First-principles data

## V4Ta2C3P3 in C2/c
r²SCAN results
band centre from the Fermi level (filled shells, P 3p): -4.51 eV

## ZnAu5 in Cmmm
r²SCAN results
unscreened plasma energy of free electrons: 7.72 eV
least unscreened plasma energy over polarisations: 7.33 eV
plasmonic quality −ε1/ε2 at 633 nm: 2.5
sunlight absorbed by an opaque piece: 22 %
daylight through a 10 nm film: 50 %
width of hyperbolic range: 0.00 eV

## Ag2LaAs2 in I4/mmm
r²SCAN results
colour CIELAB (L*): 76
colour CIELAB (a*): -2
colour CIELAB (b*): 0.00
colour CIELAB (C*): 2

## V2Mn8Ba7O10F23 in Cmmm
r²SCAN+U results
mean Bader charge (Ba): 1.73 e
mean Bader charge (Mn): 1.74 e
mean Bader charge (V): 2.26 e
mean Bader charge (O): -1.13 e
mean Bader charge (F): -0.83 e

## CaSi2 in I41/amd
r²SCAN results
nearest neighbours (Si–Si): 2.29 Å
nearest neighbours (Ca–Si): 3.09 Å

## C10H22Cl2CuN2 in C2
r²SCAN+rVV10 results
energy of formation: -0.22 eV/atom

## Au6Ir3Ba14 in P3m1
r²SCAN results
mean Bader basin volume (Ba): 34.0 Å³
mean Bader basin volume (Ir): 44.3 Å³
mean Bader basin volume (Au): 46.9 Å³

## CrCoNiO4 in P4_1
r²SCAN+U shifted to the HSE06 gap results
refractive index at 589 nm (across c): 2.35
refractive index at 589 nm (along c): 2.37

## Sn2PaLiS5 in Cmc2_1
r²SCAN+rVV10 results
energy above hull: 54 meV/atom
cohesive energy: 4.56 eV/atom
density: 4.81 g/cm³
formation energy with spin-orbit coupling: -1.141 eV/atom

## MgCu4Zn8 in I4/m
r²SCAN results
unscreened plasma energy of free electrons: 7.96 eV
lowest plasmon: 12.88 eV
plasmonic quality −ε1/ε2 at 633 nm: 0.28
sunlight absorbed by an opaque piece: 26 %
daylight through a 10 nm film: 14 %
width of hyperbolic range: 0.00 eV

## MoTaHfO6 in P-31c
r²SCAN+U shifted to the HSE06 gap results
refractive index at long wavelengths: 2.26
electronic permittivity: 5.11
refractive index at 589 nm: 2.36
birefringence at long wavelengths: 0.133
birefringence at 589 nm: 0.142
Abbe number: 16

## Nb2YbLi2O7 in Imm2
r²SCAN results
volume: 11.7 Å³/atom

## GaAu6Ag2 in Immm
r²SCAN results
interband ε2 (0.5 eV): 74
interband ε2 (0.75 eV): 54
interband ε2 (1 eV): 44
interband ε2 (1.25 eV): 28
interband ε2 (1.5 eV): 20
interband ε2 (2 eV): 11

## PtPd2 in I4/mmm
r²SCAN results
site moments (Pd): 0.45 μB
site moments (Pt): 0.43 μB

## CoLiKCl4 in P2_1/m
r²SCAN+U+rVV10 results
nearest neighbours (Co–Cl): 2.26 Å
nearest neighbours (Li–Cl): 2.37 Å
nearest neighbours (K–Cl): 3.06 Å

## Mo4Bi2BaO16 in C2/c
r²SCAN results
quadrupole coupling size (Bi): 83.3 MHz
highest NQR line (Bi): 12.8 MHz

## CuAl6(PO4)4(OH)8·4H2O in P-1
r²SCAN results
net moment: 0.02 μB/atom

## Sr2NdBiO6 in P21/c
r²SCAN results
electron mass (at 11° from the normal to the ab plane): 0.51 m_e
electron mass (along b): 0.54 m_e
electron mass (at 11° from a): 0.67 m_e

## C16H12N2 in P21/c
r²SCAN+rVV10 results
energy of formation: 0.05 eV/atom

## NbHf in P2_1/m
r²SCAN results
states at the Fermi level per eV per atom of its element (Hf 5d): 1.05
states at the Fermi level per eV per atom of its element (Nb 4d): 1.17

## RaPdI4O12 in P1
r²SCAN results
computed least direct gap with spin-orbit coupling: 2.35 eV

## GaMnCu2Te4 in I-42m
r²SCAN+rVV10 results
volume: 27.1 Å³/atom

## CuAuGa in I4mm
r²SCAN results
volume: 14.9 Å³/atom

## GaPBr in R-3m
r²SCAN+rVV10 results
electron mass (in the ab plane): 0.16 m_e